DFT results

* substitutional Al at a Si dangling-bond site back-bonded to three N atoms near the SiO2/Si3N4 interface, distance from interface 1 into the amorphous Si3N4: 2.0 Å: hybrid DFT (HSE06) (remark: one site in one model; the glass itself may hold the carrier; includes a wider rearrangement of the stack; this method missed its lab check) Fermi level above the amorphous Si3N4 VBM at which charge states +2 and 0 have equal formation energy 0.64 eV